Calculated properties

| Crystal | Symmetry | System | Method | Remark | Hole mass (harmonic mean over directions) [m_e] |
|---|---|---|---|---|---|
| In<sub>6</sub>Al<sub>2</sub>P<sub>3</sub>As<sub>5</sub> | R3m, #160 | - | r2SCAN | - | 0.173 |
| NaNbS2 | P-6m2 | - | HLE17 | - | 0.827 |
| Sr2TeCl2 | P-3m1 | on the lattice of Ca2TeCl2 | r2SCAN+D3(BJ) | doubtful | 0.724 |
| C<sub>6</sub>H<sub>8</sub>N<sub>10</sub>O<sub>10</sub> | P-1, #2 | (001) plane strained biaxially by +1%, remaining dimensions unchanged | r2SCAN+D3(BJ) | doubtful | 2.721 |